DFT results

perovskite CaTiO3 with 1 Ga for Ti and 1 interstitial H in 8 formula units, lowest arrangement found, stress-free, space group P1, pseudocubic axes a ≤ b ≤ c; DFT-PBEsol (remark: not checked against measurements; the cell is polar, so this may be a frozen ferroelectric's response; includes local shifts around the defects); ionic contribution to the polarization based on formal charges: 6.1 μC/cm²
adsorbed atomic Cl on Si-terminated IrSi(011) (cell with b < a < c); r²SCAN+rVV10//rev-vdW-DF2 (remark: the same calculation in rev-vdW-DF2 missed its lab check); binding energy to the surface (negative if bound): -3.80 eV; formation energy relative to HCl(g) and H2(g): -1.53 eV